{"formula": "Ru(CO)2 adsorbed on Ru(0001) precovered with 11.8 O per nm²", "case": "1.02 nm² cell", "xc": "rev-vdW-DF2", "net QTAIM charge on the adsorbate [e]": 0.47, "adsorption-induced work function change [eV]": -0.38, "highest unscaled harmonic adsorbate frequency ω_max [cm-1]": 2023}